Calculated properties

Task: estimate the r2SCAN meta-GGA result for Zr2MnAl (space group P4/mmm, tetragonal).
Answer: avg. Bader charge (Zr) 0.78 e, avg. Bader charge (Mn) -0.68 e and avg. Bader charge (Al) -0.88 e

Q: What does r2SCAN+rVV10 give for RbLaGeSe4 (space group P2_1, monoclinic)?
A: The avg. Bader charge (Rb) is 0.83 e, the avg. Bader charge (La) is 1.87 e, the avg. Bader charge (Ge) is 1.00 e and the avg. Bader charge (Se) is -0.93 e.

Task: estimate the r2SCAN meta-GGA result for Pd12Au3In (space group P4/mmm).
Answer: avg. Bader charge (Pd) -0.03 e, avg. Bader charge (Au) -0.16 e and avg. Bader charge (In) 0.88 e

Task: estimate the r2SCAN+rVV10 result for La6AgN3 (space group P2_1/m, monoclinic).
Answer: avg. Bader charge (Ag) -1.52 e, avg. Bader charge (La) 1.15 e and avg. Bader charge (N) -1.79 e

Q: What does r2SCAN meta-GGA give for GdUIr2 (space group P2_1/m, monoclinic)?
A: The avg. Bader charge (Gd) is 1.54 e, the avg. Bader charge (U) is 1.45 e and the avg. Bader charge (Ir) is -1.49 e.

Q: What does r2SCAN meta-GGA give for CuP (space group Cmcm)?
A: The avg. Bader charge (Cu) is 0.26 e and the avg. Bader charge (P) is -0.26 e.

Task: estimate the r2SCAN meta-GGA result for K6InO4 (space group P6_3mc, hexagonal).
Answer: avg. Bader charge (K) 0.74 e, avg. Bader charge (In) 1.57 e and avg. Bader charge (O) -1.44 e

Q: What does r2SCAN+U+rVV10 give for MnSn2Cl6 (space group P4_2/mnm, tetragonal)?
A: The avg. Bader charge (Mn) is 1.47 e, the avg. Bader charge (Sn) is 1.37 e and the avg. Bader charge (Cl) is -0.70 e.

Q: What does r2SCAN meta-GGA give for CsRh5Se8 (space group C2/m, monoclinic)?
A: The avg. Bader charge (Cs) is 0.81 e, the avg. Bader charge (Rh) is 0.35 e and the avg. Bader charge (Se) is -0.32 e.

Task: estimate the r2SCAN meta-GGA result for MnIrPd6 (space group Fm-3m, cubic).
Answer: avg. Bader charge (Mn) 1.01 e, avg. Bader charge (Ir) -0.14 e and avg. Bader charge (Pd) -0.14 e

Q: What does r2SCAN meta-GGA give for Sc3NiGe2 (space group Pnma)?
A: The avg. Bader charge (Sc) is 1.52 e, the avg. Bader charge (Ni) is -1.11 e and the avg. Bader charge (Ge) is -1.72 e.

Task: estimate the r2SCAN meta-GGA result for GdAuAs2 (space group Pnma, orthorhombic).
Answer: avg. Bader charge (Gd) 1.67 e, avg. Bader charge (Au) -0.29 e and avg. Bader charge (As) -0.69 e

Task: estimate the r2SCAN meta-GGA result for LaMg2Al (space group Cmcm, orthorhombic).
Answer: avg. Bader charge (La) 1.08 e and avg. Bader charge (Al) -2.80 e

Task: estimate the r2SCAN+U+rVV10 result for manganese(II) molybdate (space group I-4, tetragonal).
Answer: avg. Bader charge (Mn) 1.61 e, avg. Bader charge (Mo) 2.80 e and avg. Bader charge (O) -1.10 e

Q: What does r2SCAN meta-GGA give for double perovskite Ba2LuSbO6?
A: The avg. Bader charge (Ba) is 1.58 e, the avg. Bader charge (Lu) is 2.19 e, the avg. Bader charge (Sb) is 3.05 e and the avg. Bader charge (O) is -1.40 e.

Q: What does r2SCAN meta-GGA give for GdHfF7 (space group P2_1, monoclinic)?
A: The avg. Bader charge (Gd) is 2.41 e, the avg. Bader charge (Hf) is 2.94 e and the avg. Bader charge (F) is -0.76 e.